First-principles data

Al-As bond breaking by H3PO4(aq) in AlAs modeled as an AlCl2(H2O)-AsH2 cluster (1 M etchant, 3 more waters treated explicitly, bond from the metal to the incoming group forms first) was studied in LC-ωPBE-D3(BJ)/SMD//B3LYP-D4 (remark: this method missed its lab check; the metal has fewer neighbors than in many solids, so may react far more easily than its film; the metal may hold too few waters; ωB97M-V's barriers on metals are below measured ones), where its Gibbs energy barrier at 25 °C (largest rise from the reactants or any minimum reached first) equals 49.6 kJ/mol and its log10 of the Eyring rate per bond in s⁻¹ (25 °C, 1 mol/L of etchant) equals 4.1.

aqueous-phase oxidation by H2O2 of the Si-H bond in silicon modeled as a SiH(SiH3)2-H cluster (1 further explicit water, etchant at 1 mol/L, multistep oxidation) was studied in ωB97M-V/SMD//B3LYP-D4 (remark: this method missed its lab check), where its Gibbs energy barrier at 25 °C (largest rise from the reactants or any minimum reached first) equals 154.7 kJ/mol, its log10 of the Eyring rate per bond in s⁻¹ (25 °C, 1 mol/L of etchant) equals -14.3 and its log10 of the second-order Eyring rate constant per bond in L mol⁻¹ s⁻¹ (25 °C, dilute limit) equals -14.3.

hydrolysis of the Si–N bond in the silicon nitride cluster model SiF3-N(SiH3)2 by water in aqueous solution (model with 6 extra explicit waters, reacting associatively in pure water) was studied in ωB97M-V/SMD//B3LYP-D4 (remark: this method missed its lab check; the vibrations don't confirm a saddle; ωB97M-V's Si-N barriers are far below those from measured etch rates), where its Gibbs energy barrier at 25 °C (largest rise from the reactants or any minimum reached first) equals 33.4 kJ/mol and its log10 of the Eyring rate per bond in s⁻¹ (25 °C, in pure water) equals 6.9.

Hf–O bond cleavage in Hf(OH)F2-OHf(OH)3 (a cluster model of HfO2) by HF together with H3O⁺ in aqueous solution (3 additional explicit water molecules, 1 M preassociated etchant, incoming ligand binds to the metal first) was studied in ωB97M-V/SMD//B3LYP-D4 (remark: this method missed its lab check; the metal has fewer neighbors than in many solids, so may react far more easily than its film; the metal may hold too few waters; ωB97M-V's barriers on metals are below measured ones; forms with a further bridge, which can be much lower, were left out), where its Gibbs energy barrier at 25 °C (largest rise from the reactants or any minimum reached first) equals 56.8 kJ/mol and its log10 of the Eyring rate per bond in s⁻¹ (25 °C, 1 mol/L of preassociated etchant) equals 2.8.